{"formula": "amorphous SiO₂ with 4.1 OH per 100 Å² of surface", "case": "Mo(CO)6 adsorbed on a full inhibitor layer of acetic acid (bound by AcOH + OH* → C2H3O2* + H2O; 3.4 per nm²), A = 1.45 nm² per cell", "xc": "transition-state theory on rev-vdW-DF2//r²SCAN+rVV10", "remark": "not checked against measurements; one patch of a glass that a learned potential made; the slab has a lower form; with estimated vibrations", "Arrhenius desorption activation energy of the intact molecule at 250 °C [eV]": 0.44, "log10[k_des,mol (s⁻¹)] at 150 °C": 11.2, "log10[k_des,mol (s⁻¹)] at 250 °C": 12.2, "log10[k_des,mol (s⁻¹)] at 350 °C": 12.9}
{"formula": "amorphous Al₂O₃ with 7.2 OH per 100 Å² of surface", "case": "MoCl5 adsorbed on a full inhibitor layer of butylsilane (bound by SiH3(nBu) + H* → SiC4H11* + H2; 2.7 per nm²), less one molecule per cell,, A = 1.11 nm² per cell", "xc": "transition-state theory on r²SCAN+rVV10", "remark": "not checked against measurements; one patch of a glass that a learned potential made; the slab has a lower form; with estimated vibrations", "Arrhenius desorption activation energy of the intact molecule at 400 °C [eV]": 1.21, "log10 of the desorption prefactor of the molecularly adsorbed species in s⁻¹ at 400 °C": 18.2, "log10[k_des,mol (s⁻¹)] at 250 °C": 6.5, "log10[k_des,mol (s⁻¹)] at 400 °C": 9.1, "log10[k_des,mol (s⁻¹)] at 550 °C": 10.8}
{"formula": "β-Si3N4(0001) with 6.0 OH and 6.0 NH per nm²", "case": "Hf(NO3)4 adsorbed, 1.50 nm² cell", "xc": "transition-state theory on rev-vdW-DF2//r²SCAN+rVV10", "remark": "not checked against measurements; includes a surface proton's move; the slab has a lower form", "Arrhenius desorption activation energy of the intact molecule at 250 °C [eV]": 1.36, "log10[k_des,mol (s⁻¹)] at 150 °C": 3.0, "log10[k_des,mol (s⁻¹)] at 250 °C": 6.1, "log10[k_des,mol (s⁻¹)] at 350 °C": 8.2, "log10[k_des,mol (s⁻¹)] at 450 °C": 9.6}
{"formula": "clean Ru(0001) surface", "case": "ethanethiol adsorbed, A = 1.01 nm² per cell", "xc": "transition-state theory on rev-vdW-DF2//r²SCAN+rVV10", "remark": "this method missed its lab check on desorption", "Arrhenius desorption activation energy of the intact molecule at 250 °C [eV]": 1.60, "log10[k_des,mol (s⁻¹)] at 150 °C": -1.7, "log10[k_des,mol (s⁻¹)] at 250 °C": 2.0, "log10[k_des,mol (s⁻¹)] at 350 °C": 4.4, "log10[k_des,mol (s⁻¹)] at 450 °C": 6.2}